Calculated properties

compound & symmetry & case & method & remark & result \\
\hline
α-cristobalite SiO2(101) with 4.9 single silanols per nm² & - & band of the bend of CH bonded to two C and Hf (mixed with the C-C stretch of CH bonded to two C and Hf; the 3rd highest in wavenumber of 6 such; 4 modes per cell) at the reacting site after the step O-H* + HfCp2Me2 → O-Hf(C5H5)2Me* + CH4, 1.6 nm² cell & GGA-PBEsol & such values missed their lab check in r2SCAN+rVV10; the product may have lower forms & intensity-weighted mean harmonic frequency 1047 cm⁻¹ \\
bare Co(0001) & - & N atom (bonded to C and N, and to Co of the surface) of intact adsorbed 1,2,4-triazole, coverage 1.19 per nm² & RPBE ΔSCF on r2SCAN+rVV10 geometries & not checked against measurements & core-level N 1s binding-energy shift (relative to N bonded to C and N in gaseous triazole, after adding the adsorbate-free surface's work function) -0.79 eV \\
polar Pca2₁ phase of ZrO2 with 6.25 cat.% Sn & - & Zr30Sn2O64 SQS (one configuration), (111) film strained biaxially by +2%, collective polarization reversal with role reversal of polar and spacer layers & r2SCAN+rVV10 & another path to the same state is lower & VTS per cation 36.13 Å³; calculated band gap (at the transition state) 4.69 eV \\
diamond cubic Si & Fd-3m & Au on Si's site next to interstitial C, net spin 0 μB at charge -1 and 1 μB at charge -2 & DD-r2SCAN & the same atoms are lower as another defect; the spin is unsure; may be a broken-symmetry spin state; such values missed their lab check & vertical photoionisation energy for electron release from charge state -2 0.20 eV; vertical optical emission energy, defect to valence band, charge -2 before capture 0.95 eV; vertical optical transition energy for hole ionization at q = -1 1.14 eV \\
reaction SiH4* + Cl* → SiH3* + HCl* on Si-terminated PtSi(011) (axes b < a < c) precovered with 6.3 Cl per nm² & - & simulation cell of 1.58 nm² in the surface plane & harmonic transition-state theory on r2SCAN+rVV10//rev-vdW-DF2 & the same calculation in rev-vdW-DF2 missed its lab check on clean surfaces' barriers; the surface itself rearranges; only an estimate, as no saddle converged & log10 of the backward rate constant in site⁻¹ s⁻¹ at 300 °C and unit coverages 4.1 \\
wurtzite AlN & P63mc & Ni on Al's site, charge -1, 2 unpaired electrons & r2SCAN + T-matrix & not checked against measurements; the defect's scattering is probably a little low; a charged defect's resonance can depend on the cell's size; leaves out scattering by the defect's spin or reorientation & lowest phonon resonance frequency (sharp or broad resonance) in the scattering phase shifts 3.7 THz \\
molecularly adsorbed 1,3-cyclopentadiene on Rh(100) & - & - & detailed balance with unit sticking on r2SCAN+rVV10//rev-vdW-DF2 & the same calculation in rev-vdW-DF2 missed its lab check on binding energies & base-10 logarithm of the desorption rate constant in s⁻¹ at 200 °C -14.4; base-10 logarithm of the desorption rate constant in s⁻¹ at 300 °C -8.8; base-10 logarithm of the desorption rate constant in s⁻¹ at 400 °C -4.9 \\
aqueous oxidation of the Si-H bond of Si(SiH3)(CH3)(OH)-H (a cluster model of silicon with carbon) by peracetic acid & - & 3 extra explicit H2O, [etchant] = 1 M, multistep oxidation pathway & ωB97M-V/C-PCM//B3LYP-D4 & this method missed its lab check & log10 of the per-bond transition state theory rate in s⁻¹ at 25 °C in 1 M etchant -7.4 \\
adsorbate-free Ta(110) surface & - & ordered monolayer of the thiol C12H10S (R-SH → RS* + ½ H2, R = biphenyl-4-yl), packing density 3.72 molecules/nm², 2 per supercell & rev-vdW-DF2 & this kind of calculation missed its lab check; such tilts were far too large; a packing with broken molecules is lower, so the layer may not last & average tail tilt angle from the surface normal 30 degrees \\
abstraction reaction RhH(CO)4 + NH2 → Rh(CO)4 + NH3 in the gas phase & - & - & PW6B95-D3(BJ)//ωB97X-D3(BJ) & the same calculation in ωB97M-V missed its lab check on transition metals' reaction enthalpies & ΔH of reaction at 298 K -171.4 kJ/mol \\
Sn_Ga defect near the interface between amorphous Al2O3 and the amorphous InGa3Zn2O8 beneath it & - & site in the amorphous InGa3Zn2O8 film, 6.3 Å off interface 1, CN = 4 (O) & r²SCAN & one site in one model; shallow levels aren't counted & only stable charge state within the gap of amorphous InGa3Zn2O8 1 e \\
ordered Hf0.5Zr0.5O2 & Pc, #7 & antimony-on-hafnium substitution (Sb_Hf), total magnetic moment 1 μB for q = -2 and 0 μB for q = -3, metastable configuration at q = -2 & DD-r2SCAN & one charge is never the lowest (negative U); the same atoms are lower as another defect & (2-/3-) triple acceptor level above the valence band 4.84 eV; (2-/3-) triple acceptor level below the conduction band 1.49 eV \\
Ni(Me-amd)2 adsorbed on Al/Ni-terminated NiAl(110) precovered with 5.5 C2H5 per nm² & - & 1.64 nm² cell, Me-amd: N,N'-dimethylacetamidinate & optB88-vdW//rev-vdW-DF2 & the same calculation in rev-vdW-DF2 missed its lab check on clean surfaces; the layer rearranges into a lower form than its reference; it binds differently on the clean surface & weakening of adsorption relative to the clean surface (positive if weaker) 2.41 eV \\
wurtzite-phase CdS (P6_3mc) with an Br concentration of 5.5×10²⁰ cm⁻³ (2.78% of the S sites) & - & periodically arranged neutral impurities, cell dimensions from r2SCAN+rVV10 for the undoped crystal, no spin-orbit interaction & r²SCAN & not checked against measurements & doped-to-undoped band velocity ratio at the Fermi surface, corrected for supercell band folding 0.99; fraction of spectral weight remaining in the unfolded band at the Fermi surface (FS) 99 %; Br-derived fraction of the band at the Fermi level EF 1.2 %; host band weight on the substitution site before doping (at the Fermi surface) 1.5 % \\
Zr adatom on Au(111) & - & - & r2SCAN+rVV10 & the adatom is metastable, as it's lower once it enters or rearranges the surface & energy change on swapping places with a surface atom -2.326 eV \\
a single Os adatom on bare θ-TaN(0001), ending in Ta & - & - & rev-vdW-DF2 & the same calculation in r2SCAN+rVV10 missed its lab check on metal adatoms & adatom adsorption energy, E_ads = E(slab+atom) − E(slab) − E(atom) -8.538 eV \\
amorphous-phase As2Se3 & - & reaction Se-Se + HCl → Se-Cl + H-Se of one molecule with one Se-Se bond, d(Se–Se) = 2.36 Å, site selected for a low-lying TS, attacked Se (1 Se + 1 As), leaving Se (1 Se + 1 As, at 99° to the bond) & PBE0-D3(BJ) on r2SCAN+rVV10 geometries & a learned potential made the glass; the highest of 2 saddles; a higher saddle may lie on the way & calculated zone-center band gap of the transition-state supercell 2.44 eV \\
Sc,P-codoped polar orthorhombic HfO2 (Pca2₁) with 6.25% Sc and 6.25% P on the cation sites & - & zero external stress, one Hf28Sc2P2O64 SQS supercell, one domain, index 1 for the long axis and 3 for the polar axis, pointing along P relative to fluorite & HSE & not checked against measurements; uncertain, as one strain is very soft & piezoelectric strain coefficient d33 -2.5 pm/V; piezoelectric strain coefficient d31 -8.8 pm/V; piezoelectric strain coefficient d32 -2.1 pm/V; piezoelectric strain coefficient d15 -29.0 pm/V; piezoelectric strain coefficient d24 5.8 pm/V \\
ligand elimination from Ti(N(CH3)2)4* to Ti(N(CH3)2)3* + N(CH3)2* on the H-covered (13.2 per nm²) Si-terminated (111) face of C54-TiSi2 & - & simulation cell of 1.82 nm² in the surface plane & RPBE//rev-vdW-DF2 & the layer has a lower arrangement that the search missed; the surface itself rearranges; counts from the reactant's rearranged layer; the top may be too high, as its layer is in a higher form than the reactant's; the search may have missed a lower arrangement of the layer; may include a further rebuilding of the surface; any barrier to entering the layer is left out & transition-state energy relative to the gas-phase reactant 2.71 eV \\
β-Si3N4(0001) with 6.0 NH2 and 6.0 NH per nm² & - & reaction N-H* + AlH3(NMe3) → N-AlH2(NMe3)* + H2 (first ligand exchange), 1.50 nm² cell & HSE06-D3(BJ)//r2SCAN+rVV10 with a CCSD(T) cluster correction & r2SCAN+rVV10 missed its lab check on barriers & energy barrier relative to the adsorbed reactants 1.26 eV; energy of the transition state with respect to the infinitely separated reactants 0.40 eV; Ea,rev (from adsorbed products) 1.65 eV \\
gas-phase conversion of WO(CH3O)Cl3 to WO(CH3O)2Cl2 via protonolysis by CH3OH with release of HCl & - & - & transition-state theory with Eckart tunneling on r2SCAN-D4//ωB97X-D3(BJ) & the same calculation in ωB97M-V missed its lab check on rates; overstated, as the saddle lies below the reactants & log₁₀[k∞(100 °C)/(cm³ molec⁻¹ s⁻¹)] -12.4; log₁₀[k∞(200 °C)/(cm³ molec⁻¹ s⁻¹)] -12.9; log₁₀[k∞(300 °C)/(cm³ molec⁻¹ s⁻¹)] -13.1; log₁₀[k∞(400 °C)/(cm³ molec⁻¹ s⁻¹)] -13.3 \\
sublimation Al2(C4H11OSi)2(CH2SiMe3)4(s) → Al2(C4H11OSi)2(CH2SiMe3)4(g) (C4H11OSi has SMILES C[Si](C)(C)C[O-], CH2SiMe3 has SMILES C[Si](C)(C)[CH2-]) & - & molecular crystal, sp. gr. P-1, Z(primitive) = 2, assumed isotypic with the Ga analogue & r2SCAN+rVV10//rev-vdW-DF2 & the same calculation in rev-vdW-DF2 missed its lab check on differences between like compounds & ΔE_sub (static, no vibrations) 163.0 kJ/mol; latent heat of sublimation at 298 K 159.6 kJ/mol \\
hydroxylated monoclinic HfO2(-111), with 2.3 terminal OH and 2.3 bridging OH per nm² & - & Se atom (bonded to 2 H, and to Hf of the surface) of intact adsorbed H2Se, coverage 0.76 per nm² & r2SCAN ΔSCF on r2SCAN+rVV10 geometries & not checked against measurements; at best metastable, as a reacted form is lower & Se 3d5/2 binding energy shift relative to Se bonded to 2 H in gas-phase H2Se -0.90 eV; Se 3d5/2 CLS in the initial-state approximation, relative to Se bonded to 2 H in an isolated H2Se molecule 0.73 eV; electronic relaxation part of the selenium 3d5/2 XPS shift, referenced to Se attached to 2 H in H2Se vapour -1.63 eV \\
the gas-phase ligand exchange Sc(Me-amd)Cp2 + SiH3N(CH3)2 → Sc(N(CH3)2)Cp2 + SiH3N(C(CH3)(NCH3))(CH3) & - & Me-amd: N,N'-dimethylacetamidinate & ωB97X-D3(BJ) & - & ΔSTS (298 K, 1 bar, singlet, step 2 of 2, vs. separated reactants) -243.5 J/(mol K); ΔZPVE (TS minus isolated reactants, singlet PES, step 2 of 2) 12.1 kJ/mol \\
SiC & P63mc, #186 & 6H phase, stretched in the [0001] direction, transverse and shear stresses relaxed & GGA-PBEsol & the same calculation in r2SCAN missed its lab check & ideal tensile strength σ_ideal at the first Cauchy stress maximum 48.2 GPa \\
pristine (010) facet of β-phase Ga2O3 & - & surface Ga atom (bonded to 4 O; 0.3 Å below the adsorbate-free surface's top heavy atom) beside intact adsorbed hexafluoroacetylacetone (enol), surface concentration Γ = 0.73 nm⁻² & r2SCAN ΔSCF on r2SCAN+rVV10 geometries & its lab check passed, but had no case like this; the surface is metastable, as it has a lower form; at best metastable, as a reacted form is lower; a bond of the surface opens & binding energy offset of the gallium 2p3/2 photoemission peak from the substrate's own peak 0.43 eV; initial-state contribution to the Ga 2p3/2 core-level shift relative to the substrate peak 0.44 eV; final-state contribution to the Ga 2p3/2 core-level shift relative to the substrate peak -0.01 eV \\
pristine bixbyite In2O3(111) surface & - & reaction In(OiPr)* + iPrOH(g) → In(OiPr)2* + H* (on O) at a top In atom (originally bonded to 5 O), lateral cell area of 1.78 nm² & r2SCAN+rVV10 & not checked against measurements; a state may be metastable & reaction energy of ligand uptake -0.99 eV \\
reaction Ru(C6H6)(chd)(g) + 6 NH3(g) → Ru(s) + C6H6(g) + 6 HCN(g) + 10 H2(g) & - & chd: 1,3-cyclohexadiene & rev-vdW-DF2 & this method missed its lab check, putting depositions too far uphill & electronic energy change of the reaction, ΔE 11.86 eV; Gibbs free energy of reaction at 200 °C and 1 bar partial pressure of each gas 3.05 eV; Gibbs free energy of reaction at 300 °C and 1 bar partial pressure of each gas 1.70 eV; Gibbs free energy of reaction at 400 °C and 1 bar partial pressure of each gas 0.32 eV \\
GeH2(OH)–SeGeH3 + H3O⁺(aq) (Ge–Se acid hydrolysis, GeSe cluster model) & - & microsolvated by 3 extra waters, 1 mol/L etchant, associative route & ωB97M-V/SMD//B3LYP-D4 & this method missed its lab check; probably too high, as the hydronium must stay beside the bond & ΔG‡(25 °C, largest rise from reactants or any earlier minimum) 99.7 kJ/mol; log10 of the per-bond transition state theory rate in s⁻¹ at 25 °C in 1 M etchant -4.7; log10 k_Eyring (second order, per bond, k in L mol⁻¹ s⁻¹, dilute limit, 25 °C) -4.7 \\
a regular Si-Si bond with added OH near the interface of Si4O5N2 on Si(001) & - & 1.0 Å into the Si from interface 1 & HSE & one site in one model; a lower structure may be missing; not checked against measurements & E_bind (> 0 for bound) with respect to free OH•, EF at VBM(Si) 4.40 eV; binding energy relative to an isolated OH radical (positive if bound), EF at the middle of the Si gap 3.84 eV \\
hydroxylated hexagonal La2O3(0001) (10.0 OH/nm²) & - & C atom (in C9H24HfN3; bonded to 2 H, N and C; one of 3 alike) of the adsorbed product of the step O-H* + Hf(NEtMe)4 → O-Hf(NEtMe)3* + HNEtMe, surface concentration Γ = 0.83 nm⁻² & r2SCAN+rVV10 & one of several forms of this termination; the surface is metastable, as it has a lower form; the product may have lower forms & length of the shortest carbon–hydrogen bond 1.10 Å; longest C–H bond length 1.11 Å; C-N bond distance 1.44 Å; d(C–C) 1.53 Å; z coordinate relative to the highest non-hydrogen atom of the slab without adsorbate 2.2 Å \\
Si2H6 adsorbed on Si-terminated NbSi2(10-12) precovered with 3.9 N(CH3)2 per nm² & - & 1.53 nm² cell & rev-vdW-DF2 & the layer rearranges into a higher form than its reference, and a lower one may exist; an adsorbed state may be short-lived & shortest Si–Nb bond length between adsorbate and surface 2.69 Å; shortest Si-Si bond length at the adsorbate/surface interface 2.71 Å; shortest H–Nb bond length between adsorbate and surface 1.86 Å; longest Si–H bond in the adsorbed species 1.80 Å; r(Si–Si) within the adsorbate 2.38 Å \\